ωB97M(2)//PBE0-D3(BJ) run on the gas-phase reaction ZnMe(OPh) → ZnMe + OPh (remark: not checked against measurements) finished: bond dissociation enthalpy at 298 K = 320.0 kJ/mol
CCSD(T)//PBE0-D3(BJ) run on gas-phase reaction MoCl5(AsH3) → MoCl5 + AsH3 finished: bond dissociation enthalpy at 298 K = 46.8 kJ/mol
PBE0-D3(BJ) run on the gas-phase reaction As(OMe)3 → As(OMe)2 + OMe (remark: not checked against measurements) finished: bond dissociation enthalpy at 298 K = 304.7 kJ/mol, reaction entropy change at 298 K, 1 bar = 172 J/(mol K)
ωB97M-V//PBE0-D3(BJ) run on the gas-phase reaction BBr3(PMe3) → BBr3 + PMe3 (remark: this method missed its lab check) finished: bond dissociation enthalpy at 298 K = 145.8 kJ/mol, free energy change ΔG for the reaction at 298 K, 1 bar = 95 kJ/mol, free energy change ΔG for the reaction at 500 K, 1 bar = 59 kJ/mol, free energy change ΔG for the reaction at 700 K, 1 bar = 23 kJ/mol
PBE0-D3(BJ) run on gas-phase reaction SiCp(NMe2)3 → SiCp(NMe2)2 + NMe2 (remark: not checked against measurements) finished: bond dissociation enthalpy at 298 K = 379.4 kJ/mol, reaction entropy change at 298 K, 1 bar = 212 J/(mol K)
PBE0-D3(BJ) run on gas-phase reaction ZrCl3(hfac) → ZrCl3 + hfac, hfac: hexafluoroacetylacetonato (remark: not checked against measurements) finished: bond dissociation enthalpy at 298 K = 484.0 kJ/mol, reaction entropy change at 298 K, 1 bar = 209 J/(mol K)
r2SCAN-D4//PBE0-D3(BJ) run on the gas-phase reaction BiF → Bi + F (remark: not checked against measurements; spin-orbit coupling is treated only roughly) finished: bond dissociation enthalpy at 298 K = 383.7 kJ/mol
PBE0-D3(BJ) run on gas-phase reaction VCl3(OEt) → VCl3 + OEt (remark: not checked against measurements) finished: bond dissociation enthalpy at 298 K = 302.3 kJ/mol, reaction entropy change at 298 K, 1 bar = 184 J/(mol K)